First-principles data

- dimerized Si(100)-(2×1) with one terminal Si-H bond per dimer atom, etch step (*Si)2(*SiH)CH + HCl(g) → (*Si)2CH2 + *SiHCl (HCl breaking the C-Si dimer bond; C in place of the reacting Si atom), simulation cell of 1.18 nm²: r²SCAN+rVV10 (remark: not checked against measurements) initial-state adsorption energy E_ad (negative for binding) -0.24 eV, reaction energy ΔE_r (product relative to isolated reactants) -1.85 eV
- (101) face of α-cristobalite (SiO₂) bearing 4.9 single silanols (≡Si–OH) per square nanometre, reaction O-H* + AlHMe2 → O-AlMe2* + H2 (first ligand exchange), in-plane supercell area of 1.63 nm²: HSE06-D3(BJ)//r²SCAN+rVV10 with a CCSD(T) cluster correction (remark: not checked against measurements) reactant E_ad (negative for exothermic adsorption) -1.34 eV, net energy change from isolated reactants to isolated products -2.22 eV, reaction energy from isolated reactants to adsorbed products (before desorption) -2.27 eV, desorption energy E_des of the gaseous product 0.05 eV
- dimerized Ge(100)-(2×1) with one terminal Ge-H bond per dimer atom, etch step (*Ge)2GeF2 + HF(g) → (*Ge)GeF3 + *GeH (HF breaking the Ge-Ge back bond; once the site has reacted with 1 HF), simulation cell of 1.28 nm²: rev-vdW-DF2//r²SCAN+rVV10 (remark: not checked against measurements) initial-state adsorption energy E_ad (negative for binding) -0.44 eV, reaction energy ΔE_r (product relative to isolated reactants) 0.00 eV
- beta-Si₃N₄ (0001) surface, 6.0 NH₂/nm² + 6.0 NH/nm², reaction N-H* + Si(nPr)Cl3 → N-Si(nPr)Cl2* + HCl (first ligand exchange), A = 1.50 nm² per surface cell: ωB97M-V//r²SCAN+rVV10 (remark: not checked against measurements) pre-reaction adsorption energy, negative when bound -0.58 eV, E_rxn at the most stable site found (separated products vs. separated reactants) -0.32 eV